Computed values

SiF$_{2}$* dissociation into SiF* and F* on Si-terminated C54 TiSi$_{2}$(111) with 17.6 Si adatoms per nm², in-plane cell area 1.36 nm² | rev-vdW-DF2 (remark: the layer has a lower arrangement that the search missed; the barrier may be far too high, as the path may not begin at the reactant's lowest pose; the surface itself rearranges; the layer rearranges into a lower form than its reference; the search may have missed a lower arrangement of the layer) | F–Si distance in the transition state, breaking bond: 2.03 Å | transition-state imaginary-mode wavenumber with immobile slab atoms, sign dropped: 225 1/cm | net atomic Bader charges summed over the adsorbate in the transition state: -0.61 e | ZPVE correction to the forward barrier height: -0.04 eV